Computed values

Calculations on hexagonal FeSi (iron monosilicide) [P63/mmc] (wurtzite starting geometry) with DFT-PBEsol yield a density of 4.616 g cm⁻³, an average distance from each atom to its closest neighbor of 2.255 Å, a lattice constant a of 3.932 Å, a lattice parameter c of 4.511 Å and a d_min(Fe–any atom) of 2.255 Å. As measured, FeSi (P213) has a density of 6.1 g/cm³ (300 K).